{"compound": "orthorhombic YAgBi2S5", "space_group": "Cmc21", "method": "r2SCAN+rVV10 shifted to the HSE06 gap", "computed energy difference ΔE (absorption onset minus band gap) [eV]": 0.51, "E_onset (direct absorption, α = 10/μm) [eV]": 2.89, "α at 589 nm (direct transitions only) [per μm]": 1.5, "theoretical maximum power conversion efficiency of a 0.5 μm thick solar cell from direct absorption [%]": 15.0}
{"compound": "Tl4Y3NpS8", "space_group": "R-3m", "method": "r2SCAN+rVV10 shifted to the HSE06 gap", "computed energy difference ΔE (absorption onset minus band gap) [eV]": 0.19, "E_onset (direct absorption, α = 10/μm) [eV]": 2.90, "α at 589 nm (direct transitions only) [per μm]": 0.022, "theoretical maximum power conversion efficiency of a 0.5 μm thick solar cell from direct absorption [%]": 16.2}
{"compound": "Ac2CrTeO8", "space_group": "P-1", "method": "r2SCAN shifted to the HSE06 gap", "computed energy difference ΔE (absorption onset minus band gap) [eV]": 0.02, "E_onset (direct absorption, α = 10/μm) [eV]": 3.52, "α at 589 nm (direct transitions only) [per μm]": 0.00, "theoretical maximum power conversion efficiency of a 0.5 μm thick solar cell from direct absorption [%]": 6.6}
{"compound": "rhombohedral La2TiP2N6", "space_group": "R-3m", "method": "r2SCAN shifted to the HSE06 gap", "computed energy difference ΔE (absorption onset minus band gap) [eV]": 0.62, "E_onset (direct absorption, α = 10/μm) [eV]": 3.27, "α at 589 nm (direct transitions only) [per μm]": 0.00, "theoretical maximum power conversion efficiency of a 0.5 μm thick solar cell from direct absorption [%]": 9.2}